When Ag₂CaGe₂ (Fmmm, no. 69) is calculated with r2SCAN, the lattice constant a is 6.102 Å, the b lattice parameter is 6.118 Å, the cell parameter along the c axis is 10.91 Å, the mass per unit volume is 6.541 g cm⁻³, the avg. NN distance r_NN is 2.673 Å and the average distance between Ge and its 5 nearest neighbours is 2.597 Å.

We ran PBEsol on a (11-20)-oriented Au₂Sb surface (P6₃/mmc, no. 194) (film thickness 4.2 Å) (remark: doubtful) and found that its DOS near E_F (about ±0.2 eV) is 0.704 states/eV per atom.

When a Sc substitutional on Pt (Sc_{Pt}) (site 1 of 2) in D024 Pt₃Ti (P6₃/mmc, no. 194) (1/24 substitution) is calculated with r2SCAN+SOC, the DOS near E_F (about ±0.4 eV) is 0.542 states/eV per atom.

When ZnCu₂SiSe₃Te (Cm, no. 8) is calculated with r2SCAN, the lattice constant a is 8.016 Å, the b lattice parameter is 7.932 Å and the cell parameter along the c axis is 6.886 Å.

When a Hf substitutional on Pt (Hf_{Pt}) in L12 Pt₃Cr (Pm-3m, no. 221) (1/24 substitution) is calculated with PBEsol+DMFT, the max. long-lived d moment (PM state) is 3.686 μ_B and the largest instantaneous d-shell magnetic moment is 3.893 μ_B.

When a neutral Cd-on-Hg antisite (site 2 of 3) in Cd2Hg3STe4 (Cm) (30-atom cell, from the pure elements) is calculated with SCAN+rVV10 (remark: doubtful: it includes the strain energy of another functional's geometry), the energy of formation is -0.58 eV.

When a neutral Se vacancy (V_{Se}) (site 2 of 2) in Ge₅S₂Se₂Te (Cm, no. 8) (30-atom host supercell) is calculated with PBEsol, the calculated HOMO-LUMO gap is 0.000 eV.

We ran HSE06 on a neutral As-on-Sb antisite in In4As3Sb (I-42m) (32-atom cell, from the pure elements) (remark: doubtful: it includes the strain energy of another functional's geometry) and found that its energy of formation is -0.28 eV.

When TiSiC₂ (P-4m2, no. 115) is calculated with r2SCAN, the volume per atom is 11.7 A^3/atom.

When Zn substituting for Ga in Mo4GaSe8 (F-43m) (1 in 4) is calculated with AM05 (remark: doubtful: it includes the strain energy of another functional's geometry), the energy of substitution is 0.53 eV.

When the (11-20) surface of Ca2MgO3 (P-3m1) (8.1 Å film) is calculated with sX-LDA, the calculated lowest direct bandgap is 3.203 eV.

When Cu₂YLaSi₂ (P-3m1, no. 164) is calculated with r2SCAN+D3(BJ)-ATM, the DOS near E_F (about ±0.2 eV) is 0.320 states/eV per atom.

We ran HSE06 on Ga₄NP₂As (Pmm2, no. 25) and found that its calculated max. energy gap near E_F is 0.995 eV and its calculated HOMO-LUMO gap is 0.995 eV.

We ran rVV10 on Hf₂S₃Te (C2/m, no. 12) and found that its heat of formation is -1.45 eV/atom.

When the (10-10) surface of delafossite CuGaO2 (R-3m) (6.0 Å film) is calculated with PBEsol, the electron work function is 5.89 eV.

When a neutral Sc vacancy (V_{Sc}) (11-fold site) in CuSc₆Te₂ (P-62m, no. 189) (supercell size: 27 atoms, reference: pure elements) is calculated with r2SCAN, the energy of formation is 1.70 eV.